Simulation summary

compound, space group, case, functional, remark, result
In7P3As4, "R3, no. 146", "Si_P, substituted fraction x = 1/6", r2SCAN meta-GGA, -, a-axis lattice constant 11.26 Å; cell parameter along the c axis 10.46 Å; average bond length at the dopant site (4 nearest neighbors) 2.565 Å; relative change in mean atomic volume 0.514 %
CdZn3S2Te2, P3m1, "(11-20) surface, 10.3 Å film", HISS+SOC, -, calculated smallest valence-to-conduction band gap at the same k-point 2.494 eV
Ba6PN2, C2/m, "(010) surface, 8.2 Å film", DFT (PBEsol), -, E_vac − E_F 2.16 eV
atokite (Pd3Sn), -, "Ru_Sn, substituted fraction x = 1/8", r2SCAN meta-GGA, "doubtful: the moment doesn't fit the electron count, so bands are partly filled on this k-mesh", net spin magnetisation per cell 4.37 Bohr magnetons; largest atomic spin magnetic moment 2.650 Bohr magnetons